Compound  Symmetry  System  Method  Remark  Result
orthorhombic hafnia (HfO2)  Pca2_1  point defect H_i, M_tot = 0 μ_B at q = +1, M_tot = 1 μ_B at q = 0  HSE06 hybrid DFT  one charge is never the lowest (negative U); from an extrapolated curve; such values missed their lab check  structural relaxation energy of the q = 0 state from the atomic positions of the q = +1 state 1.30 eV; Huang–Rhys factor in charge state 0, starting from the geometry of charge state +1 30
quartz (silica)  P3_221  point defect Ag_i, M_tot = 1 μ_B at q = +2, M_tot = 0 μ_B at q = +1  HSE06 hybrid DFT  such values missed their lab check  structural relaxation energy of the q = +2 state from the atomic positions of the q = +1 state 1.05 eV; Huang–Rhys factor in charge state +2, starting from the geometry of charge state +1 25; effective vibrational energy ħΩ of the charge +2 state along the +2/+1 configuration coordinate 32 meV; structural relaxation energy of the q = +1 state from the atomic positions of the q = +2 state 1.16 eV; Huang–Rhys factor in charge state +1, starting from the geometry of charge state +2 31; effective vibrational energy ħΩ of the charge +1 state along the +2/+1 configuration coordinate 30 meV